Simulation summary

ωB97M-V/SMD//B3LYP-D4 with 12 explicit outer waters predicts that the triply charged cation [In(NH3)4(H2O)2]³⁺ in water (singlet octahedral complex) has a total IAO charge on the outer water molecules of 0.59 e. ωB97M-V/SMD//B3LYP-D4 with 12 explicit outer waters predicts that [SnF2(OH)3(H2O)]⁻(aq) (singlet octahedral complex) has a total IAO charge on the outer water molecules of -0.23 e. ωB97M-V/SMD//B3LYP-D4 with 12 explicit outer waters predicts that aqueous [Ta(C5H7O2)(OH)4] (octahedral, singlet, ligand bound by 2 carbonyl O; ligand, in any protonation state: acetylacetonate) has a total IAO charge on the outer water molecules of 0.01 e. ωB97M-V/SMD//B3LYP-D4 with 12 explicit outer waters gives [Mn(C2H8N2)(H2O)4]²⁺ in aqueous solution (octahedral, sextet, ligand bound by 2 amine N; ligand, in any protonation state: ethylenediamine) (remark: a structure keeps a stray imaginary mode) a total IAO charge on the outer water molecules of 0.38 e. ωB97M-V/SMD//B3LYP-D4 with 12 explicit outer waters gives [CoCl2(OH)(H2O)2]⁻(aq) (trigonal bipyramidal, quartet) a total IAO charge on the outer water molecules of -0.29 e. ωB97M-V/SMD//B3LYP-D4 with 12 explicit outer waters predicts that aqueous [WO2(C2H4NO2)(C2H5NO2)(OH)] (octahedral, singlet, ligand bound by 1 amine N and 2 carboxyl O, protonated at amine N; ligand, in any protonation state: glycinate) has a total IAO charge on the outer water molecules of -0.01 e. ωB97M-V/SMD//B3LYP-D4 with 12 explicit outer waters gives aqueous [Ga(NCS)(H2O)5]²⁺ (octahedral, singlet, ligand bound by 1 N; ligand, in any protonation state: thiocyanate) a total IAO charge on the outer water molecules of 0.70 e. ωB97M-V/SMD//B3LYP-D4 with 12 explicit outer waters predicts that [SbF4(OH)2]⁻(aq) (singlet octahedral complex) has a total IAO charge on the outer water molecules of -0.10 e.